chalcopyrite silver gallium telluride, temperature: 600, bands: hse06, carriers: holes, doping: 19 by strained cells' levels (r²SCAN, without spin-orbit coupling) → hole deformation potential 2.8 eV
Lu3Cu3Sb4 (I-43d), temperature: 600, bands: hse06, carriers: holes, doping: 19 by strained cells' levels (r²SCAN, without spin-orbit coupling) → hole deformation potential 1.0 eV
CuAsTe₂ (Pnma, #62), temperature: 600, bands: hse06, carriers: holes, doping: 19 by strained cells' levels (r²SCAN, without spin-orbit coupling) → hole deformation potential 1.6 eV
Ru2TiSi (Fm-3m) by strained cells' levels (r²SCAN, without spin-orbit coupling) → hole deformation potential 1.9 eV